First-principles data

Si(001)–SiO₂ interface, Si atom (bonded to 3 Si at 2.34 to 2.39 Å and 1 P at 2.35 Å; bonded to the added P; 2.4 Å into the Si from the interface) at P on Si's site with added H (charge +2; 2.7 Å into the Si from the interface) in a stack; PBEsol ΔSCF on HSE06 geometries (remark: atoms' shifts narrowly missed their lab check; one small model of the interface; the frozen core made Si's shifts 12% too large in test molecules); Si 2p binding energy minus its mean over interior atoms of the silicon without the defect: 1.02 eV; Si 2p binding energy shift due to initial-state effects, relative to the line averaged over the silicon interior before the defect is introduced: 1.08 eV; Si 2p XPS shift, screening part (ref. average peak position inside defect-free silicon): -0.06 eV
SiO2 on 4H-SiC(1-100), Si atom (bonded to 4 C at 1.84 to 1.93 Å; 2.1 Å from the defect's centre; 1.1 Å into the 4H-SiC from the interface) at interstitial H (charge -1; 1.7 Å into the 4H-SiC from the interface) in a stack; HSE06 ΔSCF (remark: atoms' shifts narrowly missed their lab check; one small model of the interface; the frozen core made Si's shifts 12% too large in test molecules); Si 2p binding energy minus its average over interior sites of the 4H-SiC without the defect: -0.50 eV
4H-SiC, Cl–Sc complex (ClC–ScSi), 4H polytype, charge -2, on the C site with 4 Si at 1.88 to 1.90 Å and the Si site with 4 C at 1.88 to 1.89 Å, atom: Si with 3 C at 1.85 to 1.86 Å and 3 Si at 2.43 to 2.51 Å, 2.6 Å from the defect; PBEsol ΔSCF on r2SCAN geometries (remark: such values missed their lab check; the frozen core may make Si's shifts 10 to 20% too large); Si 2p XPS chemical shift vs. the equivalent site in the defect-free crystal: -1.50 eV; ΔE_B(Si 2p) relative to the perfect-crystal Si site average: -1.48 eV